Calculated properties

- rhombohedral Al$_{3}$As$_{3}$BiGa (R3m), neutral Ga monovacancy, 32-atom host supercell: PBEsol (remark: doubtful: the moment doesn't fit the electron count, so bands are partly filled on this k-mesh) net spin moment of the cell 0.778 μB, largest spin moment on one atom 0.062 μB
- cubic ordered AlSb$_{0.25}$As$_{0.75}$ (P$\bar{4}$3m), neutral Al-on-As antisite, 32-atom host supercell: r2SCAN (remark: doubtful) net spin moment of the cell 2 μB
- HfZr2TiO8 (C222), N substituting for O (next to 1 Hf and 2 Zr), 12.5% N: WC net spin moment of the cell 1 μB, largest spin moment on one atom 0.539 μB
- In5GaP4As2 (P1), neutral P vacancy (site 2 of 4), 24-atom cell: PBE (remark: doubtful) net spin moment of the cell 0.140 μB, largest spin moment on one atom 0.008 μB
- monoclinic K$_{2}$NbO$_{6}$Ta (Pm), Zr dopant on a Ta site, 1-in-4 replacement: r2SCAN (remark: doubtful) net spin moment of the cell 0.144 μB, largest spin moment on one atom 0.053 μB
- trigonal AlIn$_{5}$N$_{6}$ (P3m1), C dopant on a N site (site 1 of 6), 1-in-18 replacement: r2SCAN (remark: doubtful) net spin moment of the cell 0.126 μB, largest spin moment on one atom 0.046 μB
- Bi4Se3Te3 (Cm), Ge substituting for Bi (site 3 of 4), 1 in 12: rVV10 (remark: doubtful: the moment doesn't fit the electron count, so bands are partly filled on this k-mesh) net spin moment of the cell 0.542 μB, largest spin moment on one atom 0.048 μB
- rhombohedral GeHfO$_{6}$Zn$_{2}$ (R3), vanadium dopant on a Ge site, 1-in-4 replacement: PBEsol net spin moment of the cell 1 μB, largest spin moment on one atom 0.954 μB
- monoclinic GeLiO$_{5}$Ta (C2/c), In dopant on a Ge site, 1-in-4 replacement: PBEsol net spin moment of the cell 1 μB, largest spin moment on one atom 0.132 μB
- double perovskite Ba2MgWO6 (Fm-3m), neutral Ba vacancy, 30-atom cell: r2SCAN+rVV10 net spin moment of the cell 2 μB, largest spin moment on one atom 0.206 μB
- monoclinic ordered Ge$_{0.5}$Si$_{2.5}$N$_{4}$ (Pm), C dopant on a N site (site 8 of 8), 1-in-16 replacement: PBE net spin moment of the cell 1 μB, largest spin moment on one atom 0.378 μB
- trigonal AlAs$_{3}$Ga$_{2}$ (P3m1), neutral Ga-on-As antisite (next to 1 Al and 3 Ga), in-plane biaxial strain of +3%, (0001) orientation (pseudocubic {111}), 24-atom simulation cell: PBEsol (remark: doubtful: the moment doesn't fit the electron count, so bands are partly filled on this k-mesh) net spin moment of the cell 0.775 μB, largest spin moment on one atom 0.087 μB
- alpha-H$_{2}$NNa (Fddd), neutral H monovacancy, 32-atom host supercell: r2SCAN net spin moment of the cell 1 μB
- orthorhombic NbReS$_{8}$W$_{2}$ (Pmm2), neutral Re-on-S antisite (site 3 of 4), 24-atom host supercell: LDA (remark: doubtful: the moment doesn't fit the electron count, so bands are partly filled on this k-mesh) net spin moment of the cell 0.764 μB, largest spin moment on one atom 0.531 μB
- BiInO3 (R32), neutral In vacancy, 30-atom cell: PBEsol (remark: doubtful) net spin moment of the cell 0.125 μB, largest spin moment on one atom 0.021 μB
- YGa3N4 (P3m1), Ge substituting for N (site 1 of 4), 6.25% Ge: PBEsol net spin moment of the cell 1.06 μB, largest spin moment on one atom 0.304 μB
- tetragonal O$_{4}$TiZn$_{2}$, neutral Zn-on-Ti antisite, 28-atom host supercell: PBEsol+U (remark: doubtful) net spin moment of the cell 0.000 μB
- hexagonal perovskite Cl$_{3}$NiRb, neutral Ni interstitial, 30-atom host supercell: r2SCAN net spin moment of the cell 12 μB, largest spin moment on one atom 1.567 μB
- hexagonal MgS (P6$_{3}$mc), neutral Mg monovacancy (site 2 of 4), 48-atom host supercell: PBEsol net spin moment of the cell 2 μB, largest spin moment on one atom 0.320 μB
- monoclinic HfN$_{2}$OSi (P2$_{1}$), In dopant on a Si site, 1-in-6 replacement: PBE (remark: doubtful: the moment doesn't fit the electron count, so bands are partly filled on this k-mesh) net spin moment of the cell 0.817 μB, largest spin moment on one atom 0.114 μB
- tetragonal Ba$_{2}$O$_{6}$PbZr (P4/mmm), N dopant on an O site (next to 2 Pb), 1-in-24 replacement: PBE net spin moment of the cell 1 μB, largest spin moment on one atom 0.591 μB
- TiSn2Se6 (P-3m1), Bi substituting for Sn, 1 in 8: PBE+D3(BJ) (remark: doubtful) net spin moment of the cell 0.457 μB, largest spin moment on one atom 0.022 μB
- tetragonal NiO$_{6}$Sr$_{2}$W (I4/m), N dopant on an O site (6-fold site), 1-in-18 replacement: PBEsol (remark: doubtful) net spin moment of the cell 5 μB, largest spin moment on one atom 1.424 μB
- PbFCl-type OSZr, As dopant on a S site, 1-in-8 replacement: r2SCAN (remark: doubtful: the moment doesn't fit the electron count, so bands are partly filled on this k-mesh) net spin moment of the cell 0.555 μB, largest spin moment on one atom 0.114 μB